{"compound": "interstitial In impurity in hydrogenated silicon carbonitride dielectric (amorphous SiCN:H, [H] = 21 at.%)", "system": "charge +3, mean over cells' lowest sites", "method": "DFT-r2SCAN", "remark": "this method missed its lab check; the glass is a bond-switching model; the guest binds to a flaw of the glass in some cells", "nearest-neighbor distance of In [Å]": 2.43}